Simulation summary

Zr3AuAl3Si2 in P-62m; r²SCAN; 3p orbital population per Si atom (occupied states): 3.0; barycentre of the filled part of the Si 3p band referenced to the Fermi energy: -3.66 eV
La2Ir3ZnSn4 in P-4m2; r²SCAN; plasma energy: 3.82 eV; root-mean-square Fermi velocity: 4.66 ×10⁵ m/s; ρ·λ: 16.7 ×10⁻¹⁶ Ω m²; lowest plasma frequency ωp: 2.03 eV; ħω_p (max): 4.46 eV; ρλ product along the best axis: 12.7 ×10⁻¹⁶ Ω m²